PBEsol+D3(BJ) gives a neutral vacancy on the tellurium sublattice (site 2 of 6) in Zn₅Mg₂STe₆ (space group R3m, rhombohedral) (supercell size: 42 atoms, reference: pure elements) (remark: doubtful: it includes the strain energy of another functional's geometry) a formation energy of 2.9 eV. MACE-MPA-0 (machine-learned potential) gives a neutral Ca-on-Rh antisite in CaRh3O4 (space group Pm-3n) (32-atom cell, from the pure elements) a formation energy of -3.5 eV. PET-OMat-S (machine-learned potential) gives a neutral In vacancy (site 1 of 2) in InAlN2 (space group Pmn21) (32-atom cell, from the pure elements) a formation energy of 5.6 eV. MACE-MPA-0 (machine-learned potential) gives neutral zinc on the palladium site in ZnPd₂LaMg (space group I-4m2, tetragonal) (supercell size: 25 atoms, reference: pure elements) a formation energy of 1.0 eV. PBEsol predicts that a neutral vacancy on the tin sublattice (site 1 of 2) in PbSnO₃ (lead metastannate) (space group C2/c, monoclinic) (supercell size: 40 atoms, reference: pure elements) has a formation energy of 6.0 eV. PBEsol predicts that a neutral vacancy on the yttrium sublattice (16-fold site) in Rh₅Y₂P₂ (space group P4/mmm, tetragonal) (supercell size: 36 atoms, reference: pure elements) has a formation energy of 5.1 eV. r2SCAN gives a neutral vacancy on the germanium sublattice (next to 1 Ge, 1 Rh and 7 Y) in RhY₃Ge₃ (space group P-1, triclinic) (supercell size: 28 atoms, reference: pure elements) a formation energy of 3.1 eV. HSE06 gives a neutral vacancy on the palladium sublattice in CuNi₂PdSc₄ (space group R-3m, rhombohedral) (supercell size: 32 atoms, reference: pure elements) (remark: doubtful: it includes the strain energy of another functional's geometry) a formation energy of 2.5 eV.